DFT results

1. Ca$_{3}$Ge$_{3}$O$_{12}$Tm$_{2}$ (Ia$\bar{3}$d, no. 230): r2SCAN formation energy -3.0 eV/atom
2. ScAlB3 (R-3m): r2SCAN formation energy -0.6 eV/atom
3. MoAlSi (I4mm): r²SCAN+rVV10 formation energy -0.3 eV/atom
4. HgMgTe$_{2}$ (R3m, no. 160): r2SCAN formation energy -0.6 eV/atom
5. CeLiO$_{4}$Ti (P4/nmm, no. 129): r2SCAN formation energy -3.3 eV/atom
6. HfRh$_{2}$Si (Fm$\bar{3}$m, no. 225): r2SCAN formation energy -0.8 eV/atom
7. N$_{2}$O$_{3}$Zr$_{8}$ (R$\bar{3}$m, no. 166): r2SCAN formation energy -1.8 eV/atom
8. BFeSi (Cmcm, no. 63), NM calculation: r2SCAN formation energy 0.1 eV/atom
9. CuP$_{2}$SbSe$_{6}$ (R$\bar{3}$, no. 148): r²SCAN+rVV10 formation energy -0.2 eV/atom
10. Cr$_{2}$InKO$_{8}$ (C2/m, no. 12): r2SCAN formation energy -1.9 eV/atom
11. AsCuZr$_{4}$ (I422, no. 97): r2SCAN formation energy -0.6 eV/atom
12. CsErSe2 (R-3m, No. 166): HSEsol formation energy -2.0 eV/atom
13. pyrochlore Lu$_{2}$O$_{7}$V$_{2}$: HSE06 formation energy -3.1 eV/atom
14. BCY (C2/m, no. 12): r2SCAN formation energy -0.6 eV/atom
15. Al$_{7}$GaO$_{12}$ (R$\bar{3}$, no. 148): r²SCAN+rVV10 formation energy -3.2 eV/atom
16. bismuth platinate (Fd$\bar{3}$m, no. 227): r²SCANh formation energy -0.9 eV/atom